tetragonal Ga2NbTiAs2 (P4mm), on the lattice of TiNbSi2As2
functional: r2SCAN
calculated band gap: 0.00 eV